DFT results

crystal & case & method & remark & result \\
\hline
amorphous Ga-Zn oxide (Ga:Zn = 2:1) & metal with a share of the trapped electrons at an O vacancy holding one H (charge -1; with two electrons trapped on metals) & r2SCAN meta-GGA & such values missed their lab check; a learned potential made the glass; some sites may ionize in a larger cell; some sites include a lasting rearrangement of the glass & maximum absolute ⁷¹Ga quadrupolar coupling constant C_Q among 40 sites where that atom is Ga 41.8 MHz; standard deviation (1σ) of the magnitude of the ⁷¹Ga quadrupolar coupling constant C_Q over 40 sites where that atom is Ga 6.6 MHz; mean absolute ⁷¹Ga quadrupolar coupling constant C_Q for the 3 GaO_2H_1 sites 32.5 MHz; mean absolute ⁷¹Ga quadrupolar coupling constant C_Q for the 32 GaO_3 sites 24.2 MHz; mean absolute ⁷¹Ga quadrupolar coupling constant C_Q for the 3 GaO_3H_1 sites 21.6 MHz \\
a-Ga-Zn-O (cation ratio Ga:Zn = 1:2) & nearest metal to an H on metal at interstitial H (charge -1) & LAK on r²SCAN geometries & such values missed their lab check; a learned potential made the glass; some sites include a lasting rearrangement of the glass; most sites probably have a lower form & arithmetic mean of the unsigned ⁷¹Ga quadrupole couplings C_Q (eQV_zz/h) at 7 such gallium sites 22.2 MHz; minimum magnitude of C_Q(⁷¹Ga) over 7 such Ga sites 7.3 MHz; maximum absolute ⁷¹Ga quadrupolar coupling constant C_Q among 7 sites where that atom is Ga 32.8 MHz; standard deviation (1σ) of the magnitude of the ⁷¹Ga quadrupolar coupling constant C_Q over 7 sites where that atom is Ga 10.2 MHz \\